compound & system & functional & remark & result \\
\hline
second intermediate in the aqueous cleavage of the Si-H bond of Si(AsH2)(SiH3)(OH)-H (a cluster model of silicon with arsenic) by F⁻ & 3 further explicit waters, etchant at 1 mol/L, associative path; at this point: with the bond broken and a new group on the center & B3LYP-D4/C-PCM & - & Si-H distance (bond to the leaving group) 3.404 Å; Si-F distance (new bond) 1.646 Å; angle between the new bond and the bond to the leaving group 104 degrees \\
the transition state in the aqueous oxidation of the Si-H bond of Si(GeH3)3-H (a cluster model of SiGe) by peracetic acid & 3 further explicit waters, etchant at 1 mol/L, one-step oxidation; at this point: Si-O forms, H-O forms, Si-H breaks, O-O breaks and H transfer & B3LYP-D4/C-PCM & - & Si-H distance (bond to the leaving group) 1.590 Å; magnitude of the imaginary frequency 775 cm-1; Si-O distance (forming bond) 2.941 Å; angle between the forming bond and the bond to the leaving group 5 degrees \\
second transition state in the aqueous cleavage of the Si-H bond of SiHF2-H by F⁻ & 3 further explicit waters, etchant at 1 mol/L, associative path; at this point: Si-O forms, Si-H breaks and 3 H transfers & B3LYP-D4/C-PCM & - & Si-H distance (bond to the leaving group) 1.636 Å; magnitude of the imaginary frequency 646 cm-1; Si-O distance (forming bond) 1.793 Å; angle between the forming bond and the bond to the leaving group 90 degrees \\
the transition state of the gas-phase protolysis SiH(CH3)3 + CH3OH → Si(CH3)3(OCH3) + H2 & singlet path & ωB97X-D3(BJ) & - & Si-H distance (breaking bond) 1.80 Å; Si-H Mayer bond order (breaking bond) 0.56; H-O distance (breaking bond) 1.08 Å; H-O Mayer bond order (breaking bond) 0.59; Si-O distance (forming bond) 1.93 Å; Si-O Mayer bond order (forming bond) 0.56 \\
gaseous SiHClI⁺ & singlet, cation of: chloroiodosilyl radical & ωB97X-D3(BJ) & - & Si-H distance 1.465 Å; Si-Cl distance 1.955 Å; Si-I distance 2.291 Å; Cl-Si-H angle 116 degrees; Cl-Si-I angle 122 degrees; H-Si-I angle 122 degrees \\
second transition state in the aqueous cleavage of the Si-H bond of SiH(SiH3)2-H (a cluster model of silicon) by OH⁻ & 3 further explicit waters, etchant at 1 mol/L, associative path; at this point: Si-H breaks & B3LYP-D4/C-PCM & - & Si-H distance (bond to the leaving group) 2.543 Å; magnitude of the imaginary frequency 138 cm-1 \\
gas-phase oxidative insertion of Rh(acac) into SiH$_{2}$Cl$_{2}$ to give RhH(SiHCl$_{2}$)(acac) & acac: acetylacetonate & ωB97X-D3(BJ) & - & Si-H distance (reacting bond in the second reactant) 1.47 Å; Si-H Mayer bond order (reacting bond in the second reactant) 0.94; Hirshfeld charge on the Si in the second reactant 0.35 e \\
intermediate in the aqueous oxidation of the Si-H bond of Si(OSiH3)3-H (a cluster model of silicon's native oxide) by HO2⁻ & 3 further explicit waters, etchant at 1 mol/L, multistep oxidation; at this point: adduct & B3LYP-D4/C-PCM & - & Si-H distance (bond to the leaving group) 1.486 Å \\
saddle point for the gas-phase SiH$_{3}$N(CH$_{3}$)$_{2}$ + AlI$_{3}$ → SiH$_{2}$IN(CH$_{3}$)$_{2}$ + AlHI$_{2}$ ligand-exchange reaction & singlet path & ωB97X-D3(BJ) & - & Si-H distance (breaking bond) 1.76 Å; Si-H Mayer bond order (breaking bond) 0.40; Al-I distance (breaking bond) 2.54 Å; Al-I Mayer bond order (breaking bond) 0.83; Si-I distance (forming bond) 2.88 Å; Si-I Mayer bond order (forming bond) 0.46 \\
first transition state in the aqueous oxidation of the Si-H bond of Si(BH3⁻)(SiH3)(OH)-H (a cluster model of silicon with boron) by HO2⁻ & 3 further explicit waters, etchant at 1 mol/L, multistep oxidation; at this point: Si-O forms & B3LYP-D4/C-PCM & continuum solvation is poor at so high a charge & Si-H distance (bond to the leaving group) 1.496 Å; magnitude of the imaginary frequency 34 cm-1; Si-O distance (forming bond) 2.282 Å; angle between the forming bond and the bond to the leaving group 74 degrees \\
third transition state in the aqueous cleavage of the Si-H bond of Si(GeH3)2(OH)-H (a cluster model of SiGe) by F⁻ & 3 further explicit waters, etchant at 1 mol/L, associative path; at this point: 2 H transfers & B3LYP-D4/C-PCM & - & Si-H distance (bond to the leaving group) 4.885 Å; magnitude of the imaginary frequency 972 cm-1 \\
gaseous SiH2F(NsBu2)⁺ & doublet, cation of: (di-sec-butylamino)fluorosilane & ωB97X-D3(BJ) & - & Si-H distance (center to ligand) 1.464 Å; Si-F distance 1.584 Å; Si-N distance 1.826 Å; smallest F-Si-H angle 111 degrees; largest F-Si-H angle 112 degrees; F-Si-N angle 104 degrees \\